Simulation summary

Task: estimate the HSE06 ΔSCF result for a Si atom (bonded to 2 O at 1.62 to 1.63 Å and 2 C at 1.79 to 1.89 Å; 2.4 Å from the defect's centre; 0.1 Å into the amorphous SiO2 from the interface) at N on C's site with added H (charge 0; 2.1 Å into the 4H-SiC from the interface) in a stack of SiO$_2$ on (11$\bar{2}$0) 4H-SiC (remark: atoms' shifts narrowly missed their lab check; one small model of the interface; the frozen core made Si's shifts 12% too large in test molecules; includes this model's interface dipole).
Answer: core-level Si 2p binding-energy shift (relative to the mean line inside the 4H-SiC without the defect) 0.64 eV

Q: What does PBEsol ΔSCF on HSE06 geometries give for a Si atom (bonded to 3 O at 1.61 to 1.65 Å and 1 Si at 2.53 Å; 1.3 Å from the defect's centre; 5.6 Å into the amorphous SiO2 from the other interface) at an O vacancy (charge 0; 5.6 Å into the amorphous SiO2 from the interface) in a stack of model 3 of the SiO$_2$/Si(001) interface (remark: atoms' shifts narrowly missed their lab check; one small model of the interface; the frozen core made Si's shifts 12% too large in test molecules; includes this model's interface dipole)?
A: The core-level Si 2p binding-energy shift (relative to the mean line inside the Si without the defect) is 3.42 eV, the initial-state part of the Si 2p shift (relative to the mean line inside the Si without the defect) is 1.65 eV and the final-state (screening) part of the Si 2p shift (relative to the mean line inside the Si without the defect) is 1.77 eV.

Q: What does PBEsol ΔSCF on HSE06 geometries give for a Si atom (bonded to 1 H at 1.47 Å, 1 N at 1.71 Å and 2 Si at 2.33 to 2.35 Å; bonded to the added H; 1.2 Å into the Si from the interface) at interstitial H (charge -1; 0.1 Å into the amorphous Si4O5N2 from the interface) in a stack of Si4O5N2 on Si(001) (remark: atoms' shifts narrowly missed their lab check; one small model of the interface; the frozen core made Si's shifts 12% too large in test molecules)?
A: The core-level Si 2p binding-energy shift (relative to the mean line inside the Si without the defect) is 0.05 eV, the initial-state part of the Si 2p shift (relative to the mean line inside the Si without the defect) is -0.48 eV and the final-state (screening) part of the Si 2p shift (relative to the mean line inside the Si without the defect) is 0.53 eV.

Task: estimate the PBEsol ΔSCF on HSE06 geometries result for a Si atom (bonded to 4 O at 1.62 to 1.65 Å; 2.8 Å from the defect's centre; 1.1 Å into the amorphous SiO2 from the interface) at an O vacancy with added H (charge +1; 1.0 Å into the amorphous InGaZnO4 from the interface) in a stack of SiO$_2$ on InGaZnO$_4$ (both amorphous, model 2) (remark: atoms' shifts narrowly missed their lab check; one small model of the interface; includes a wider rearrangement of the stack; the frozen core made Si's shifts 12% too large in test molecules).
Answer: core-level Si 2p binding-energy shift (relative to the mean line inside the amorphous SiO2 without the defect) 0.51 eV, initial-state part of the Si 2p shift (relative to the mean line inside the amorphous SiO2 without the defect) 0.83 eV and final-state (screening) part of the Si 2p shift (relative to the mean line inside the amorphous SiO2 without the defect) -0.32 eV

Q: What does PBEsol ΔSCF on HSE06 geometries give for a Si atom (bonded to 3 N at 1.60 to 1.68 Å; 2.1 Å from the defect's centre; 6.6 Å into the amorphous Si3N4 from the interface) at an N vacancy (charge 0; spin moment 1 μB; 6.2 Å into the amorphous Si3N4 from the interface) in a stack of layer of SiO$_2$ on top of Si$_3$N$_4$ (remark: atoms' shifts narrowly missed their lab check; one small model of the interface; the mean of any spin-split line; the frozen core made Si's shifts 12% too large in test molecules)?
A: The core-level Si 2p binding-energy shift (relative to the same atom without the defect) is -0.52 eV.

Q: What does r2SCAN ΔSCF on HSE06 geometries give for a Si atom (bonded to 3 O at 1.62 to 1.65 Å and 1 Ga at 2.49 Å; 2.9 Å from the defect's centre; 1.7 Å into the amorphous SiO2 from the interface at the Ga face (0001) of GaN) at an O vacancy with added H (charge -1; 0.9 Å into the amorphous SiO2 from the interface at the Ga face (0001) of GaN) in a stack of SiO2 on the polar faces of GaN (remark: atoms' shifts narrowly missed their lab check; one small model of the interface; atoms move off their sites; the frozen core made Si's shifts 12% too large in test molecules)?
A: The core-level Si 2p binding-energy shift (relative to the mean line inside the amorphous SiO2 without the defect) is -2.05 eV.

Task: estimate the HSE06 ΔSCF result for a Si atom (bonded to 4 O at 1.56 to 1.77 Å; 2.7 Å from the defect's centre; 1.2 Å into the amorphous SiO2 from the interface) at an O vacancy (charge +2; 2.9 Å into the amorphous SiO2 from the interface) in a stack of amorphous Al2O3 on amorphous SiO2 (remark: atoms' shifts narrowly missed their lab check; one small model of the interface; the frozen core made Si's shifts 12% too large in test molecules).
Answer: core-level Si 2p binding-energy shift (relative to the same atom without the defect) 2.13 eV

Task: estimate the HSE06 ΔSCF result for a Si atom (bonded to 1 H at 1.43 Å and 3 O at 1.60 to 1.64 Å; bonded to the added H; 3.0 Å into the amorphous SiO2 from the interface) at interstitial H (charge -1; 2.5 Å into the amorphous SiO2 from the interface) in a stack of amorphous SiO$_2$ capped with amorphous Hf$_{0.5}$Zr$_{0.5}$O$_2$ (remark: atoms' shifts narrowly missed their lab check; one small model of the interface; the frozen core made Si's shifts 12% too large in test molecules; not converged with the cell's size).
Answer: core-level Si 2p binding-energy shift (relative to the same atom without the defect) -1.01 eV

Q: What does r2SCAN ΔSCF on HSE06 geometries give for a Si atom (bonded to 1 F at 1.60 Å and 3 Si at 2.34 to 2.36 Å; bonded to the added F; 0.8 Å into the Si0.75Ge0.25 from the interface) at a Si dangling bond (backed by three Si, a centre of the Pb family) with added F (charge 0; 0.1 Å into the Si0.75Ge0.25 from the interface) in a stack of SiO$_2$ on the (110) surface of Si$_{0.75}$Ge$_{0.25}$ constrained in plane to the silicon lattice (remark: atoms' shifts narrowly missed their lab check; one small model of the interface; the frozen core made Si's shifts 12% too large in test molecules)?
A: The core-level Si 2p binding-energy shift (relative to the same atom without the defect) is 1.01 eV.

Q: What does HSE06 ΔSCF give for a Si atom (bonded to 3 Si at 2.36 to 2.38 Å and 1 Ge at 2.42 Å; 5.6 Å from the defect's centre; 1.7 Å into the Si0.75Ge0.25 from the Si0.75Ge0.25/SiO2 interface at the channel's upper face) at interstitial H (charge 0; spin moment 1 μB; 1.4 Å into the amorphous SiO2 from the Si0.75Ge0.25/SiO2 interface at the channel's upper face) in a stack of HfO$_2$/SiO$_2$ dielectric stack on the (001) surface of Si$_{0.75}$Ge$_{0.25}$ constrained in plane to the Si lattice constant (remark: atoms' shifts narrowly missed their lab check; one small model of the interface; the alloy is an ordered stand-in; the mean of any spin-split line; the frozen core made Si's shifts 12% too large in test molecules)?
A: The core-level Si 2p binding-energy shift (relative to the mean line inside the Si0.75Ge0.25 without the defect) is -0.06 eV.

Q: What does PBEsol ΔSCF on HSE06 geometries give for a Si atom (bonded to 1 H at 1.50 Å and 3 N at 1.67 to 1.74 Å; bonded to the added H; 1.8 Å into the amorphous Si3N4 from the interface) at an N vacancy with added H (charge 0; 0.3 Å into the amorphous Si3N4 from the interface) in a stack of Si$_3$N$_4$/Si(001) (remark: atoms' shifts narrowly missed their lab check; one small model of the interface; atoms move off their sites; the frozen core made Si's shifts 12% too large in test molecules)?
A: The core-level Si 2p binding-energy shift (relative to the same atom without the defect) is -0.56 eV, the initial-state part of the Si 2p shift (relative to the same atom without the defect) is -0.53 eV and the final-state (screening) part of the Si 2p shift (relative to the same atom without the defect) is -0.03 eV.

Q: What does r2SCAN ΔSCF on HSE06 geometries give for a Si atom (bonded to 3 O at 1.62 to 1.65 Å and 1 Si at 2.63 Å; 1.4 Å from the defect's centre; 3.3 Å into the amorphous SiO2 from the interface) at an O vacancy (charge 0; 3.0 Å into the amorphous SiO2 from the interface) in a stack of SiO$_2$ on the (001) surface of Si$_{0.5}$Ge$_{0.5}$ constrained in plane to the silicon lattice (remark: atoms' shifts narrowly missed their lab check; one small model of the interface; the alloy is an ordered stand-in; a final state kept from drawing electrons into an empty level; the frozen core made Si's shifts 12% too large in test molecules)?
A: The core-level Si 2p binding-energy shift (relative to the same atom without the defect) is -0.69 eV.

Q: What does HSE06 ΔSCF give for a Si atom (bonded to 1 H at 1.44 Å and 3 O at 1.60 to 1.64 Å; bonded to the added H; 3.0 Å into the amorphous SiO2 from the interface) at interstitial H (charge -1; 2.5 Å into the amorphous SiO2 from the interface) in a stack of amorphous SiO$_2$ capped with amorphous ZrO$_2$ (remark: atoms' shifts narrowly missed their lab check; one small model of the interface; the frozen core made Si's shifts 12% too large in test molecules; not converged with the cell's size)?
A: The core-level Si 2p binding-energy shift (relative to the mean line inside the amorphous SiO2 without the defect) is -1.07 eV.

Task: estimate the PBEsol ΔSCF on HSE06 geometries result for a Si atom (bonded to 4 O at 1.58 to 1.68 Å; 2.8 Å from the defect's centre; 1.5 Å into the amorphous SiO2 from the SiO2/HfO2 interface nearest the channel's upper face) at an O vacancy (charge +2; 0.6 Å into the amorphous SiO2 from the SiO2/HfO2 interface nearest the channel's upper face) in a stack of HfO2/SiO2 on Si(110) (remark: atoms' shifts narrowly missed their lab check; one small model of the interface; includes a wider rearrangement of the stack; the frozen core made Si's shifts 12% too large in test molecules).
Answer: core-level Si 2p binding-energy shift (relative to the same atom without the defect) 1.01 eV, initial-state part of the Si 2p shift (relative to the same atom without the defect) 0.99 eV and final-state (screening) part of the Si 2p shift (relative to the same atom without the defect) 0.02 eV

Task: estimate the HSE06 ΔSCF on r2SCAN geometries result for the (F$_{O}$–N$_{O}$) defect complex in zircon-type hafnium(IV) silicate (charge 0, atom: Si with 1 N at 1.62 Å, 2 O at 1.62 Å and 1 F at 1.72 Å, 1.6 Å from the defect) (remark: such values missed their lab check; the frozen core may make Si's shifts 10 to 20% too large).
Answer: core-level Si 2p binding-energy shift (relative to the perfect crystal) -0.11 eV

Task: estimate the HSE06 ΔSCF on r2SCAN geometries result for the (Si$_{Y}$–H$_{i}$) defect complex in cubic yttrium sesquioxide (charge 0, on the Y site with 6 O at 2.28 Å, atom: Si with 1 H at 1.45 Å and 3 O at 1.68 Å, part of the defect) (remark: such values missed their lab check; the frozen core may make Si's shifts 10 to 20% too large).
Answer: core-level Si 2p binding-energy shift (relative to Si on Y's site at charge +1) -0.80 eV